Computed values

indium gallium zinc oxide (P2/m, No. 10), iron incorporated on the gallium sublattice (Fe_Ga), Ga and Zn ordered in rows, charge +1, spin 2, about Cs symmetry, nucleus: Zn with 4 O at 1.97 to 2.00 Å, 3.33 Å from the atom with the most spin, mean of 2 alike by DD-PBE0 on HSE06 geometries (remark: the isotropic part lacks core polarization) → isotropic part of the zinc-67 hyperfine coupling 1.49 MHz, ⁶⁷Zn anisotropic hyperfine constant b (A∥ = a + 2b) 0.29 MHz
wurtzite zinc(II) oxide (P63mc, No. 186), silicon-vacancy pair (Si_Zn–V_Zn), charge +1, spin 1/2, about C1 symmetry, nucleus: Zn with 4 O at 1.97 to 1.98 Å, 3.56 Å from the atom with the most spin by HSE06 (remark: the isotropic part lacks core polarization) → isotropic part of the zinc-67 hyperfine coupling -1.72 MHz, ⁶⁷Zn anisotropic hyperfine constant b (A∥ = a + 2b) -0.10 MHz